Calculated properties

With MACE-MPA-0 (machine-learned potential), we obtain for Ca4HgO5 in I4/m an arithmetic mean of the Voigt and Reuss shear moduli of 50.09 GPa, a Hill Young's modulus EH of 128.8 GPa, an elastic stiffness coefficient c11 of 152.6 GPa, an elastic stiffness coefficient c12 of 72.10 GPa, an elastic stiffness coefficient c13 of 70.99 GPa and an elastic stiffness coefficient c33 of 167.5 GPa. With GGA-PBEsol, we obtain for SrGeP2O8 in C2/m an arithmetic mean of the Voigt and Reuss shear moduli of 55.96 GPa, a Hill Young's modulus EH of 136.8 GPa, a polycrystalline Poisson's ratio ν (Hill average) of 0.222, a polycrystalline longitudinal elastic wave velocity vl of 6.285 km/s and a speed of sound (shear waves, polycrystal) of 3.757 km/s. Calculations on NbAlSrBaO6 in #216 with PET-OMat-S (machine-learned potential) yield an arithmetic mean of the Voigt and Reuss shear moduli of 95.84 GPa, a Hill Young's modulus EH of 239.9 GPa, a max. Γ phonon freq. (computed cell) of 763.3 cm-1, a polycrystalline Poisson's ratio ν (Hill average) of 0.251, a polycrystalline longitudinal elastic wave velocity vl of 7.080 km/s and a speed of sound (shear waves, polycrystal) of 4.080 km/s. With PET-OMat-S (machine-learned potential), we obtain for Ag5Pt in #65 an arithmetic mean of the Voigt and Reuss shear moduli of 30.15 GPa, a Hill Young's modulus EH of 82.44 GPa, a polycrystalline Poisson's ratio ν (Hill average) of 0.367, a polycrystalline longitudinal elastic wave velocity vl of 3.497 km/s, a speed of sound (shear waves, polycrystal) of 1.601 km/s and a Debye temperature ΘD from the average sound velocity of 207.8 K. Calculations on Pb2HfGeO8 in #47 with GGA-PBEsol yield an arithmetic mean of the Voigt and Reuss shear moduli of 68.54 GPa, a Hill Young's modulus EH of 181.3 GPa, a polycrystalline Poisson's ratio ν (Hill average) of 0.323, a polycrystalline longitudinal elastic wave velocity vl of 5.479 km/s, a speed of sound (shear waves, polycrystal) of 2.803 km/s and a Debye temperature ΘD from the average sound velocity of 401.9 K. Calculations on CuPtZr4 in #65 with MACE-MPA-0 (machine-learned potential) yield an arithmetic mean of the Voigt and Reuss shear moduli of 54.54 GPa, a Hill Young's modulus EH of 145.2 GPa, a polycrystalline Poisson's ratio ν (Hill average) of 0.331, a polycrystalline longitudinal elastic wave velocity vl of 4.976 km/s, a speed of sound (shear waves, polycrystal) of 2.498 km/s and a Debye temperature ΘD from the average sound velocity of 308.6 K. With PET-OMat-S (machine-learned potential), we obtain for Zn4Ag2Au4SrBa in #12 an arithmetic mean of the Voigt and Reuss shear moduli of 19.50 GPa, a Hill Young's modulus EH of 52.66 GPa, a max. Γ phonon freq. (computed cell) of 167.0 cm-1, a mixing enthalpy with respect to P-3m1 SrAu2AgZn2 and P-3m1 BaAu2AgZn2 of 3.822 meV/atom, a polycrystalline Poisson's ratio ν (Hill average) of 0.350 and a polycrystalline longitudinal elastic wave velocity vl of 3.009 km/s. Calculations on AlGaCu2Te2Se2 in #5 with MACE-MPA-0 (machine-learned potential) yield an arithmetic mean of the Voigt and Reuss shear moduli of 22.73 GPa, a Hill Young's modulus EH of 59.39 GPa, a polycrystalline Poisson's ratio ν (Hill average) of 0.306, a polycrystalline longitudinal elastic wave velocity vl of 3.949 km/s, a speed of sound (shear waves, polycrystal) of 2.087 km/s and a Debye temperature ΘD from the average sound velocity of 236.5 K. Calculations on ordered InP0.75Sb0.25 in #25 with PET-MAD-S 1.6 (machine-learned potential) yield an arithmetic mean of the Voigt and Reuss shear moduli of 27.16 GPa, a Hill Young's modulus EH of 70.51 GPa, a polycrystalline Poisson's ratio ν (Hill average) of 0.298, a Vickers hardness predicted by an empirical model of 4.102 GPa, a polycrystalline longitudinal elastic wave velocity vl of 4.327 km/s and a speed of sound (shear waves, polycrystal) of 2.322 km/s. With GGA-PBEsol, we obtain for SrPdF6 in R-3 an arithmetic mean of the Voigt and Reuss shear moduli of 9.79 GPa, a Hill Young's modulus EH of 22.75 GPa, an elastic stiffness coefficient c11 of 20.85 GPa, an elastic stiffness coefficient c12 of -1.55 GPa and an elastic stiffness coefficient c13 of 10.37 GPa. Calculations on ScRbC2O6 in #148 with GGA-PBEsol yield an arithmetic mean of the Voigt and Reuss shear moduli of 22.48 GPa, a Hill Young's modulus EH of 57.92 GPa, an elastic stiffness coefficient c11 of 136.3 GPa, an elastic stiffness coefficient c12 of 35.21 GPa and an elastic stiffness coefficient c13 of 34.65 GPa. Calculations on Ti3N4 (titanium(IV) nitride) in #166 with LDA yield an arithmetic mean of the Voigt and Reuss shear moduli of 86.37 GPa, a Hill Young's modulus EH of 232.2 GPa, an elastic stiffness coefficient c11 of 420.0 GPa, an elastic stiffness coefficient c12 of 220.6 GPa, an elastic stiffness coefficient c13 of 162.3 GPa and an elastic stiffness coefficient c33 of 337.0 GPa.